Simulation summary

With DFT-r2SCAN, we obtain for orthorhombic La2NiGaSi2 (010) [Imm2] (film thickness 8.4 Å) a DOS within ~0.2 eV of EF of 0.506 states/eV per atom.

With rev-vdW-DF2, we obtain for hexagonal BaGa5 [P6/mmm] a DOS within ~0.2 eV of EF of 0.492 states/eV per atom.

Calculations on the (100) surface of LaCoNiP2 [I-4m2] (7.6 Å film) with DFT-PBEsol yield a DOS within ~0.2 eV of EF of 0.633 states/eV per atom and a maximum local spin moment of 0.000 μ_B.

With DFT-HSE06, we obtain for the (110) surface of VPt [P4/mmm] (9.4 Å film) a DOS within ~0.2 eV of EF of 0.822 states/eV per atom.

With vdW-DF-C09, we obtain for the (001) surface of CoPt4Cu5 [P-1] (11.3 Å film) a DOS within ~0.2 eV of EF of 0.939 states/eV per atom, a degree of spin polarisation around EF of -49.83 % and a maximum local spin moment of 1.892 μ_B.

With DFT-PBEsol, we obtain for orthorhombic WIrO4 [Cmmm] a DOS within ~0.2 eV of EF of 0.267 states/eV per atom.

Calculations on trigonal Pt2In3 (0001) [P-3m1] (film thickness 11.1 Å) with DFT-r2SCAN yield a DOS within ~0.2 eV of EF of 0.308 states/eV per atom.

Calculations on tetragonal HoAu2Si2 (100) [I4/mmm] (film thickness 4.2 Å) with DFT-PBEsol yield a DOS within ~0.2 eV of EF of 1.811 states/eV per atom, a degree of spin polarisation around EF of -75.63 % and a maximum local spin moment of 3.480 μ_B.

With BLYP, we obtain for TaVGe [P4/nmm] a DOS within ~0.2 eV of EF of 0.581 states/eV per atom.

With v2-sregTM, we obtain for BaNiGe2 [R-3m] a DOS within ~0.2 eV of EF of 0.426 states/eV per atom and a mean carrier speed at the Fermi energy of 5.251 10⁵ m/s.

With r2SCAN+rVV10, we obtain for the (110) surface of VCr2Mn [F-43m] (6.0 Å film) (remark: doubtful: the run may have ended in a false, metastable or unconverged electronic or spin state) a DOS within ~0.2 eV of EF of 0.852 states/eV per atom, a degree of spin polarisation around EF of 20.66 % and a maximum local spin moment of 3.693 μ_B.

Calculations on Mo2CoNiSi2 [R3m] with HSE12s yield a DOS within ~0.2 eV of EF of 0.602 states/eV per atom.

With DFT-HSE06, we obtain for the (100) surface of CoPt3Ni2 [C2/m] (6.5 Å film) a DOS within ~0.2 eV of EF of 0.283 states/eV per atom, a degree of spin polarisation around EF of 6.36 % and a maximum local spin moment of 2.451 μ_B.

Calculations on the (110) surface of CaAuBi [F-43m] (14.5 Å film) with r2SCAN+SOC yield a DOS within ~0.2 eV of EF of 0.191 states/eV per atom.

Calculations on hexagonal La2PdAgGe2 (11-20) [P-6m2] (film thickness 8.8 Å) with DFT-r2SCAN yield a DOS within ~0.2 eV of EF of 0.784 states/eV per atom.

Calculations on a film with its surfaces parallel to the (001) planes of NbV2Ga2 (~10 Å slab cut parallel to {110} of the tetragonal parent structure, with Ti occupying the outermost V sites) with DFT-PBEsol yield a DOS within ~0.2 eV of EF of 1.042 states/eV per atom, a degree of spin polarisation around EF of 1.73 % and a maximum local spin moment of 0.149 μ_B.